Simulation summary

## the reaction BH3* + F* → BH2* + HF* on Ir(211) precovered with 12.8 F per nm², 1.09 nm² cell
rev-vdW-DF2 results
remark: this method missed its lab check on clean surfaces' barriers; the layer rearranges into a higher form than its reference, and a lower one may exist
activation barrier from the separately adsorbed reactants: 1.18 eV

## the reaction CHCHCHCHCH* + O* → CHCHCCHCH* + OH* on Rh(100)
rev-vdW-DF2 results
remark: this method missed its lab check
activation barrier from the separately adsorbed reactants: 1.28 eV